compound, space group, theory, formation energy from the elements [eV atom⁻¹]
Hf1 O6 Pb2 Ru1, Fm-3m, PBE, -1.78
Ge1 Si11, Cm, PBE, 0.00
Ba2 Bi3 Br3 Hf2, P-6m2, PBE, -0.96
Ag1 N1 Zn1, P6_3/mmc, PBE+D3(BJ), 0.48